Sn4SiS6 in Cc
functional: DD-r2SCANH with spin-orbit coupling
calculated band gap E_g: 1.83 eV